{"compound": "gas-phase dissociative electron attachment e⁻ + RuCpEt → RuCp⁻ + C2H5", "method": "ωB97M-V//ωB97X-D3(BJ)", "remark": "not checked against measurements; a ground state's spin is unsure", "minimum energy thermochemically required for the reaction at 0 K [eV]": 2.57}
{"compound": "the gas-phase dissociative ionization e⁻ + HCO → CO⁺ + H + 2 e⁻", "method": "r2SCAN-D4//ωB97X-D3(BJ)", "remark": "not checked against measurements", "minimum energy thermochemically required for the reaction at 0 K [eV]": 14.78}
{"compound": "gas-phase dissociative ionization e⁻ + In(allyl)Me2 → In(allyl)Me⁺ + CH3 + 2 e⁻", "method": "r2SCAN-D4//ωB97X-D3(BJ)", "remark": "not checked against measurements", "minimum energy thermochemically required for the reaction at 0 K [eV]": 8.35}
{"compound": "gas-phase dissociative ionization e⁻ + Ir(C5Me5)(cod) → Ir(cod)⁺ + C5Me5 + 2 e⁻", "system": "cod: 1,5-cyclooctadiene", "method": "B2GP-PLYP-D3(BJ)//ωB97X-D3(BJ)", "remark": "not checked against measurements", "minimum energy thermochemically required for the reaction at 0 K [eV]": 11.24}
{"compound": "gas-phase dissociative ionization e⁻ + SnF4(OMe2) → SnF3(OMe2)⁺ + F + 2 e⁻", "method": "r2SCAN-D4//ωB97X-D3(BJ)", "remark": "not checked against measurements", "minimum energy thermochemically required for the reaction at 0 K [eV]": 12.52}
{"compound": "gas-phase dissociative ionization e⁻ + HfF(NMe2) → HfF + NMe2⁺ + 2 e⁻", "method": "PBE0-D3(BJ)//ωB97X-D3(BJ)", "remark": "not checked against measurements; a ground state's spin is unsure; the ion is taken intact, though it has a lower isomer", "minimum energy thermochemically required for the reaction at 0 K [eV]": 12.51}
{"compound": "the gas-phase dissociative ionization e⁻ + Mn(allyl) → Mn + allyl⁺ + 2 e⁻", "method": "B2GP-PLYP-D3(BJ)//ωB97X-D3(BJ)", "remark": "not checked against measurements", "minimum energy thermochemically required for the reaction at 0 K [eV]": 8.93}
{"compound": "electron-induced ion-pair dissociation of gaseous BH(PH3) into PH3⁺ and BH⁻", "method": "B2GP-PLYP-D3(BJ)//ωB97X-D3(BJ)", "remark": "not checked against measurements", "minimum energy thermochemically required for the reaction at 0 K [eV]": 10.46}